Calculations on the (11-20) surface of Zr2GaN in R3m (4.8 Å film) with r2SCAN+SOC yield a work function of 3.35 eV.